{"compound": "orthorhombic Ba2GaSn2", "space_group": "#36", "system": "at the lattice parameters of Ba2GaBi2", "method": "r²SCAN", "mean NN distance [angstrom]": 3.138, "mean radius of the first coordination shell around the tin site [angstrom]": 3.385}